Computed values

Crystal  Case  Method  Remark  Result
an O dangling bond (backed by two Hf) near the interface of amorphous HfO2 on monolayer MoS2  1.2 Å into the amorphous HfO2 from interface 1, total charge 0, reaction: O-H → bare O + H on a nearby anion  RPBE  one path at one site in one model; not checked against measurements  E<sub>a</sub> (forward) 0.88 eV; activation energy of the reverse reaction 0.15 eV; ΔE<sub>rxn</sub> 0.73 eV
near-interface Ge dangling bond with three Ge–Si back bonds in the SiO<sub>2</sub>/unstrained Si<sub>0.75</sub>Ge<sub>0.25</sub>(001) system  0.5 Å into the Si0.75Ge0.25 from interface 2, total charge +1, reaction: Ge-H + H in a bond of the channel → bare Ge + H2  HISS  one path at one site in one model; may include a change elsewhere in the stack; the reactants have a lower arrangement; the same calculation in HSE06 missed its lab check  E<sub>a</sub> (forward) 1.65 eV; ΔE<sub>rxn</sub> 0.85 eV